DFT results

Zn$_4$STe$_3$ (#12) by PET-OMat-S (machine-learned potential) -> shear modulus (Hill average) 21.47 GPa, Young's modulus (Hill average) 54.97 GPa, Poisson's ratio (Hill average) 0.280, longitudinal speed of sound in a polycrystal 3.371 km/s, transverse speed of sound in a polycrystal 1.862 km/s, elastic Debye temperature 218.2 K
Ge4S3Se3Te2 (P3m1) by rVV10 -> density 5.051 g/cm³, mean distance to the nearest neighbour 2.636 Å, lattice constant a 3.605 Å, lattice constant c 25.67 Å, mean distance from the Ge site to its 6 nearest neighbours 2.699 Å
NaCl-type BaTe by WC -> calculated smallest direct gap 1.771 eV
GeO$_2$ (#33), -0.5% strain applied along the [100] axis by r²SCAN (remark: without LO-TO splitting) -> highest zone-center phonon frequency 952 cm-1; vs measured: unstrained GeO2 (rutile, P42/mnm): highest zone-centre phonon = 870 cm⁻¹ (single crystal, B2g, Raman)
BeZn$_3$Te$_4$ (#215), biaxially strained by -0.75% in the (111) plane by PBEsol+D3(BJ) -> static dielectric constant 10
ScGaZnO$_4$ (#160), biaxially strained by +0.75% in the (0001) plane by rVV10 -> calculated band gap 2.1 eV
Au3Pd2In (P-6m2) by PET-OMat-S (machine-learned potential) (remark: without LO-TO splitting) -> highest zone-center phonon frequency 199 cm-1
Hf$_3$Zr$_5$S$_4$ (#8) by r²SCAN -> density of states within about 0.4 eV of the Fermi level 0.358 states/eV per atom, highest zone-centre vibration of the computed cell 361.3 cm⁻¹, energy of mixing from Zr2S and Hf2S in the P-3m1 structure 2.853 meV/atom
LiYSTe (#156) by GGA-PBEsol -> static dielectric constant 12
La$_2$PtPd (#225) by OFR2 -> density of states within about 0.2 eV of the Fermi level 0.783 states/eV per atom, mean Fermi velocity 5.221 10⁵ m/s
AgCd$_2$InS$_4$ (#121), P = 1.5 GPa by HSE -> calculated smallest direct gap 1.799 eV
hexagonal Mn$_3$Ge, biaxially strained by +2.4% in the (0001) plane by HISS -> density of states within about 0.2 eV of the Fermi level 0.445 states/eV per atom, spin polarisation near the Fermi level -54.52 %, largest spin moment on one atom 4.449 μB, energy relative to the unstrained cell 7.566 meV/atom, mean in-plane stress, positive in tension 3.000 GPa; vs measured: unstrained Mn3Ge (D0_19, P63/mmc): ordered moment = 2.4 μB (for Mn, 77 K, composition Mn3.4Ge)
KLiS (P-6m2) by optPBE-vdW (remark: without LO-TO splitting) -> highest zone-center phonon frequency 396 cm-1
In3GaP2Sb2 (R3m), +2.4% biaxial strain in the (0001) plane by GGA-PBEsol -> volume 29 Å³/atom
TiWSSe$_3$ (#156) by GFN1-xTB (tight binding) (remark: doubtful: it relaxed to a cell whose proportions differ from the given one's by over 8%) -> lowest optical phonon at the zone centre (negative if imaginary) 11.12 cm⁻¹
LuScGe$_2$O$_7$ (#5) by optB88-vdW -> calculated band gap 4.1 eV
CaTi$_2$Pt$_2$ (#139) by rVV10 -> volume 21 Å³/atom
Cd$_2$Zn$_3$S$_2$Se$_3$ (#44), +1.5% biaxial strain in (001), no Poisson relaxation by CHGNet 0.3.0+D3(BJ) (machine-learned potential) -> energy relative to the unstrained cell 3.886 meV/atom, mean in-plane stress, positive in tension 1.650 GPa
Sr$_4$Te$_3$S (#221) by vdW-DF3-opt1 -> volume 34 Å³/atom
TaWMo2Si8 (Pmmm) by HSEsol -> calculated band gap 0.0 eV
Br5Cs2ITh (I4mm, tetragonal), -0.8% uniaxial deformation along [100] by HSE -> volume 44 Å³/atom
1T-TaS$_2$ (#164), biaxially strained by +2.4% in the (0001) plane by LDA -> lowest optical phonon at the zone centre (negative if imaginary) 220.9 cm⁻¹
AgCu (#221), using the PdCu cell parameters by GGA-PBEsol -> electron-phonon coupling constant λ 0.192, electrons' mean free path at 300 K 36.22 nm
GaAlTeS (#156), biaxially strained by -1.6% in the (0001) plane by r2SCAN+rVV10 -> energy relative to the unstrained cell 5.014 meV/atom, mean in-plane stress, positive in tension -1.948 GPa